Simulation summary

lanthanum tantalum rhodium arsenide La2TaRh3As4 in P-4m2 by DFT-r2SCAN => N(EF) with SOC 0.41 per eV per atom
Fr2Cd2Te2S in C2/m by r2SCAN+rVV10 => CBM effective mass 0.23 m₀
Mo5GeB2 in I4/mcm by DFT-r2SCAN => magnitude of the B quadrupole coupling constant 0.606 MHz, highest B NQR frequency 0.304 MHz
La6As2Te3S in C2/m by r2SCAN+rVV10 => plasma frequency ωp 2.55 eV, root-mean-square Fermi velocity 4.34 ×10⁵ m/s, λ × ρ0 34.9 ×10⁻¹⁶ Ω m², lowest plasma frequency ωp 2.13 eV, maximum plasma energy ħω_p 2.80 eV, resistivity × MFP along the best axis 29.4 ×10⁻¹⁶ Ω m²
ZrTiTaNb in F-43m by DFT-r2SCAN => plasma frequency ωp 5.71 eV, root-mean-square Fermi velocity 4.42 ×10⁵ m/s, λ × ρ0 7.12 ×10⁻¹⁶ Ω m², transport spin polarization Pt 21 %
intermetallic Y2Zn5Al3 in Ibam by DFT-r2SCAN => closest Zn–Al contact distance 2.42 Å, distance between nearest zinc atoms 2.49 Å, closest Y–Zn contact distance 3.14 Å
C6H5AlO6P2 in P2_1/c by r2SCAN+rVV10 => P 3p electron count per atom (filled states) 1.3, barycentre of the filled part of the P 3p band referenced to the valence band edge Ev -5.66 eV, O 2p electron count per atom (filled states) 5.1, barycentre of the filled part of the O 2p band referenced to the valence band edge Ev -3.28 eV
YbCoB5O10 in P21/c by DFT-HSE06 => theoretical lowest direct bandgap 3.46 eV
Na2Yb2B2TeO10 in P2_1/c by DFT-r2SCAN => CBM effective mass 42.00 m₀
scandium zirconium boride ScZrB24 in R-3m by DFT-r2SCAN => C11 545 GPa, C12 93.5 GPa, C13 57.6 GPa, C33 580 GPa, C44 188 GPa, C14 -51.4 GPa
intermetallic TaNbCo in Fmmm by DFT-r2SCAN => volume per atom 15.3 Å^3/atom
alpha-NaOH by r2SCAN+rVV10 shifted to the HSE06 gap => refractive index for 589 nm light polarised parallel to the a-axis 1.47, index of refraction for b-polarized light (589 nm) 1.53, refractive index along the c axis at 589 nm 1.49; vs experiment: refractive index 1.47 (orthorhombic, at 589 nm, middle principal value), refractive index 1.472 (orthorhombic, at 589 nm, greatest principal value)
intermetallic Hf3RhPd2Al3 in P-62m by DFT-r2SCAN => avg. Bader charge (Hf) 1.63 e, avg. Bader charge (Rh) -3.68 e, avg. Bader charge (Pd) -2.75 e, avg. Bader charge (Al) 1.43 e
sodium actinium gold oxide NaAc4AuO8 in Cmmm by DFT-r2SCAN => avg. Bader charge (Na) 0.87 e, avg. Bader charge (Au) 0.98 e, avg. Bader charge (Ac) 2.24 e, avg. Bader charge (O) -1.35 e
TlWAsO6 in Ima2 by DFT-r2SCAN => Tl 6s electron count per atom (filled states) 1.9, barycentre of the filled part of the Tl 6s band referenced to the valence band edge Ev -2.19 eV, Tl 6p electron count per atom (filled states) 0.4, barycentre of the filled part of the Tl 6p band referenced to the valence band edge Ev -2.68 eV, W 5d electron count per atom (filled states) 3.1, barycentre of the filled part of the W 5d band referenced to the valence band edge Ev -4.48 eV
HgH2SeBr2 in Cmc2_1 by r2SCAN+rVV10 => average Bader volume of Hg 23.1 Å3, average Bader volume of H 6.0 Å3, average Bader volume of Se 27.9 Å3, average Bader volume of Br 35.3 Å3
intermetallic ErPt3Al5 in Pnma by DFT-r2SCAN => free-carrier plasma energy without interband screening 3.99 eV, lowest bare plasma energy over all polarisations 2.77 eV, lowest plasmon energy 17.66 eV, plasmonic figure of merit −ε′/ε″ at 633 nm 0.57, percentage of solar radiation absorbed by an opaque slab 37 %, T_vis of a 10 nm film 35 %
dysprosium manganese oxide DyMnO3 in P6_3cm by r2SCAN+U => avg. spin mag. moment per Mn (own + induced) 4 μB
intermetallic Mg2PdIn5 in Cmcm by DFT-r2SCAN => closest Mg–Pd contact distance 2.75 Å, closest Pd–In contact distance 2.79 Å, distance between nearest indium atoms 3.08 Å
intermetallic Pt2NiSn in I4/mmm by DFT-r2SCAN => Sn 5p electron count per atom (filled states) 2.8, band center ε_5p − EF of occupied Sn states -4.96 eV
strontium scandium tungsten oxide Sr2ScWO6 in P2_1/c by r2SCAN+U => avg. spin mag. moment per W (own + induced) 1 μB
lithium rhodium oxide Li3RhO3 in R-3 by DFT-HSE06 => theoretical bandgap 3.56 eV
intermetallic Li4PdCd in Cmcm by DFT-r2SCAN => imaginary part of the interband dielectric function at 0.5 eV 48, imaginary part of the interband dielectric function at 0.75 eV 25, imaginary part of the interband dielectric function at 1 eV 25, imaginary part of the interband dielectric function at 1.25 eV 13, imaginary part of the interband dielectric function at 1.5 eV 8.2, imaginary part of the interband dielectric function at 2 eV 4.8
K3Ce2USe6 in C2/m by r2SCAN+rVV10 => saturation magnetization 0.16 T